Within r2SCAN+rVV10, LiZr3Se6 (space group P-3m1) is found to have a states at the Fermi level of 0.29 per eV per atom.

Zr<sub>6</sub>O (space group P-31m) was studied in r2SCAN meta-GGA, where its states at the Fermi level equals 0.57 per eV per atom.

Pd<sub>5</sub>Sn<sub>2</sub> (space group Ibam) was studied in r2SCAN meta-GGA, where its states at the Fermi level equals 0.41 per eV per atom.

Within r2SCAN meta-GGA, ordered Zn<sub>7</sub>Ga<sub>0.5</sub>Al<sub>0.5</sub> (space group P4/mmm) is found to have a states at the Fermi level of 0.31 per eV per atom.